Simulation summary

[r2SCAN+rVV10] hydroxylated bixbyite Y2O3(111), with 3.1 bridging OH per nm², etch step *Y + *OH + HCl(g) + H2O(g) → *Y-Cl + H2O(g) + H2O(g) (HCl turning OH into H2O, with H2O as the proton's relay), 1.94 nm² slab cell: O-Y distance at the transition state (a bond that the reaction breaks, longest of 3) = 3.70 Å, lower bound on the transition state's imaginary frequency = 529 cm-1